Computed values

the reaction BH3* → BH2* + H* on Mo(110) precovered with 10.7 F per nm², 1.12 nm² cell
functional: RPBE//rev-vdW-DF2
remark: the layer has a lower arrangement that the search missed; the layer rearranges into a higher form than its reference, and a lower one may exist; any barrier to entering the layer is left out
transition-state level on the energy profile, with the gas-phase reactant as zero: -1.91 eV

C2H4* dissociation to CH2CH* + H* on CH/Ru(0001) with 9.8 CH species/nm², supercell area of 1.02 nm²
functional: RPBE//rev-vdW-DF2
remark: any barrier to entering the layer is left out
transition-state level on the energy profile, with the gas-phase reactant as zero: 0.61 eV